DFT results

Q: What does a thermal average over PBEsol's bands (fitted to HSE06's) give for hexagonal NaH (sodium hydride) [P63/mmc, #194] (carriers: holes)?
A: The HSE06 hole conductivity mass m*_cond is 1.484 m₀.

Task: estimate the a thermal average over PBEsol's bands (fitted to HSE06's, with spin-orbit coupling) result for orthorhombic AuCl (gold(I) chloride) [Cmme, #67] (carriers: holes).
Answer: HSE06 hole conductivity mass m*_cond 0.703 m₀

Q: What does a thermal average over PBEsol's bands (fitted to HSE06's) give for LiBaH3 [Pm-3m] (carriers: holes)?
A: The HSE06 hole conductivity mass m*_cond is 0.391 m₀.

Task: estimate the a thermal average over PBEsol's bands (fitted to HSE06's) result for trigonal WB2Se3S [P3m1, #156].
Answer: HSE06 hole conductivity mass m*_cond 0.670 m₀

Task: estimate the a thermal average over PBEsol's bands (fitted to HSE06's, with spin-orbit coupling) result for cubic K2S (potassium sulfide) [Fm-3m, #225] (carriers: holes).
Answer: HSE06 hole conductivity mass m*_cond 16.975 m₀

Q: What does a thermal average over PBEsol's bands (fitted to HSE06's, with spin-orbit coupling) give for antifluorite potassium selenide?
A: The HSE06 hole conductivity mass m*_cond is 13.253 m₀.

Q: What does a thermal average over PBEsol's bands (fitted to HSE06's, with spin-orbit coupling) give for trigonal LiRhSeS [P3m1, #156] (carriers: holes)?
A: The HSE06 hole conductivity mass m*_cond is 0.706 m₀.

Q: What does a thermal average over PBEsol's bands (fitted to HSE06's, with spin-orbit coupling) give for trigonal SrZn2P2 [P-3m1, #164] (carriers: both)?
A: The HSE06 hole conductivity mass m*_cond is 0.419 m₀.